We ran r²SCAN on InAlNSb [R3m] (remark: doubtful) and found that its density of states within about 0.4 eV of the Fermi level is 0.198 states/eV per atom.
We ran PBE+D3(BJ) on TaWS3Te [P3m1] and found that its lattice constant a is 3.313 Å and its lattice constant c is 12.35 Å.
We ran r²SCAN on the neutral As vacancy (V(As)) in zircon-type AsLuO4 (48-atom supercell) and found that its net spin moment of the cell is 1 μB and its largest spin moment on one atom is 0.293 μB.
When the neutral Se vacancy (V(Se)) in 1T-PtSe2 [#164] (27-atom supercell at -2% (0001) epitaxial strain) is calculated with PBE+D3(BJ), the density of states within about 0.4 eV of the Fermi level is 0.316 states/eV per atom.
When ordered Sn0.5Ge0.5 [#186] is calculated with r²SCAN, the lattice constant a is 4.318 Å, the lattice constant c is 7.120 Å, the density is 5.528 g/cm³, the mean distance to the nearest neighbour is 2.649 Å and the shortest distance between two atoms other than H is 2.649 Å.
When P substituting for Te (P(Te)) in ordered GeTe0.25Se0.75 [#160] (1-in-4 replacement) is calculated with AM05 (remark: doubtful: it includes the strain energy of another functional's geometry), the substitution energy is 0.29 eV.
When Co2Fe2Ni(001) surface [#12] (16.4 Å slab) is calculated with PBE, the surface energy is 2.55 J/m².
We ran PBEsol on CSi(10-10) surface [#194] (4.9 Å slab) and found that its mean distance to the nearest neighbour is 1.972 Å, its distance between the film's outermost nuclei is 3.877 Å and its shortest distance between two atoms is 1.959 Å.
When CoNi3Si8 [#47] is calculated with PBEsol, the lattice constant a is 3.794 Å, the lattice constant b is 5.341 Å and the lattice constant c is 7.584 Å.
When Se substituting for P (next to 3 Mn and 6 Ni) in MnNiP [P-62m] (11.1% Se) is calculated with PBEsol, the lattice constant a is 5.815 Å, the lattice constant c is 3.422 Å, the mean distance from the doped site to its 9 nearest neighbours is 2.345 Å and the change in volume per atom is 1.718 %.
Measurements on the (111) surface of BaF2 (Fm-3m) find a surface energy of 0.28 J/m² ((111) face, cleavage). We ran PBE on the (111) surface of frankdicksonite (BaF2) (3.6 Å slab) and found that its surface energy is 0.31 J/m².
When Ba6BiN2Sb [#187] is calculated with vdW-DF-C09, the hole mass (harmonic mean over directions) is 0.197 m_e, the shear modulus (Hill average) is 15.48 GPa, the Young's modulus (Hill average) is 40.25 GPa, the highest zone-centre vibration of the computed cell is 451.4 cm⁻¹ and the Poisson's ratio (Hill average) is 0.300.
When the neutral O vacancy (V(O)) (next to 1 Hf and 1 Zr) in ordered Hf0.75Zr0.25O2 [#121] (24-atom supercell) is calculated with PBE, the largest shift of a host atom is 0.262 Å.
When a neutral As-on-Ge antisite (As(Ge)) (next to 6 Ge) in As3Ge5 [#221] (32-atom supercell) is calculated with PBEsol, the density of states within about 0.4 eV of the Fermi level is 0.431 states/eV per atom.
When a 2D sheet of MoS3SeW [#8] (1L) is calculated with vdW-DF-cx (remark: doubtful), the ionization potential is 5.92 eV.
When BGeLiO4(100) surface [#82] (9.1 Å slab) is calculated with RPBE, the electron affinity is 3.60 eV.
We ran PBEsol on the (111) surface of auricupride (AuCu3) (8.6 Å slab) and found that its work function is 4.97 eV.
We ran r²SCAN+D3(BJ) on Si substituting for In (Si(In)) in ordered In0.25Ga0.75Se [#156] (1-in-4 replacement) and found that its lattice constant a is 3.811 Å and its mean distance from the doped site to its 4 nearest neighbours is 2.377 Å.
We ran PBE on the (001) surface of Ni2GeSi [P21/m] (11.5 Å film) and found that its surface energy is 1.35 J/m².
We ran HSEsol on ordered Sn0.25Si0.75(11-20) surface [#156] (6.0 Å thick hydrogen-passivated film) and found that its electron affinity is 2.86 eV.
We ran PBEsol on a 2D sheet of As2PSi3 and found that its ionization potential is 5.39 eV.
We ran BLYP+D3(BJ) on Ga substituting for Cd in a sheet of CdI2 (1 in 12) (remark: doubtful: it includes the strain energy of another functional's geometry) and found that its substitution energy is 0.78 eV.
We ran PBEsol on O6Si2Sn(001) surface [#15] (7.7 Å slab) (remark: doubtful: it includes the strain energy of another functional's geometry) and found that its surface energy is 1.94 J/m².
When NaPSn(11-20) surface [#186] (7.9 Å slab) is calculated with r²SCAN, the ionization potential is 3.81 eV.